DFT results

r2SCAN+U gives K2HgCrF6 in #225 a largest atomic moment of 2.48 μB, a magnetisation of 0.28 T and a lead of parallel spins over the best other order of 120 meV per magnetic atom.